Crystal	System	Functional	Remark	¹⁷O quadrupole coupling constant (C_Q) [MHz]
a-InGaZnO4 (low density, 5.53 g/cc)	O atom (bonded to 1 In and 3 Zn at 1.90 to 2.20 Å), pristine, quenched model 5	r2SCAN with semicore states	such values missed their lab check; a learned potential made the glass	2.76
amorphous Ga-Zn oxide (Ga:Zn = 1:1)	O atom (bonded to 2 Ga and 2 Zn; 2.89 Å from the defect) at an O vacancy holding one H (charge -1; as H on metal; the missing O was bonded to 2 Ga and 2 Zn; nearest metals Zn at 1.9 Å, Ga at 2.1 Å, Ga at 2.1 Å, Zn at 2.2 Å and Zn at 3.2 Å)	LAK on r2SCAN geometries	such values missed their lab check; a learned potential made the glass; metals trap two of the electrons, and in HSE06 such forms are almost never as stable as charge +1; the sign means little, as η is near 1	-3.08
Ga2O3 in the amorphous phase	O atom (bonded to 3 Ga; 3.46 Å from the defect) at interstitial H (charge -1; as a hydroxyl; nearest metals Ga at 2.5 Å, Ga at 2.5 Å, Ga at 2.8 Å, Ga at 3.0 Å and Ga at 3.0 Å)	LAK on r2SCAN geometries	such values missed their lab check; a learned potential made the glass; metals trap two of the electrons, and in HSE06 such forms are almost never as stable as charge +1; includes a lasting rearrangement of the glass	4.95
amorphous oxide with a metal composition of In:Ga:Zn = 3:1:1	O atom (bonded to 2 In and 1 Ga; 2.83 Å from the defect) at an O vacancy holding one H (charge +1; as H on metal; the missing O was bonded to 3 In and 1 Ga; nearest metals Ga at 2.0 Å, In at 2.3 Å, In at 2.4 Å, In at 2.5 Å and In at 2.9 Å)	HSE06 on r2SCAN geometries	such values missed their lab check; a learned potential made the glass	3.15